r²SCAN+rVV10 predicts that 56.2SnO2·25.8SiO2·12.4Al2O3·5.6ZrO2 glass (remark: a learned potential made the glass) has a density of 4.872 g/cm³, a Young's modulus of 112 GPa, a mean coordination of the cations of 5.15, a mean bond length of 1.940 Å and a formation energy of -2.37 eV/atom.
r²SCAN with HSE06's shift predicts that amorphous Sn63Ga27W10 oxide (remark: a learned potential made the glass) has a calculated Tauc gap of 3.00 eV and a refractive index at 633 nm of 2.026.
r²SCAN with HSE06's shift predicts that amorphous Al80La20 oxide (remark: a learned potential made the glass) has a refractive index at 633 nm of 1.758.
r2SCAN gives 25.9La2O3·40.8TiO2·23.1HfO2·10.2Nb2O5 glass (remark: a learned potential made the glass) a static dielectric constant of 24.1.
r²SCAN+rVV10 gives amorphous La51Ti23Zr21Sr5 oxide (remark: a learned potential made the glass) a density of 5.593 g/cm³, a Young's modulus of 96.7 GPa, a mean coordination of the cations of 6.53, a mean bond length of 2.322 Å and a formation energy of -3.65 eV/atom.
r²SCAN with HSE06's shift gives 64.4HfO2·13La2O3·22.6TiO2 glass (remark: a learned potential made the glass) a calculated Tauc gap of 4.49 eV and a refractive index at 633 nm of 2.133.
r²SCAN with HSE06's shift gives amorphous As29Ge27Si12Te32 (remark: a learned potential made the glass) a refractive index at 1550 nm of 4.229.
r²SCAN+rVV10 predicts that Si0.7B0.24Al0.06O1.415N0.29 glass (remark: a learned potential made the glass) has a density of 2.323 g/cm³, a Young's modulus of 82.5 GPa, a mean coordination of the cations of 3.74, a mean bond length of 1.606 Å and a formation energy of -2.51 eV/atom.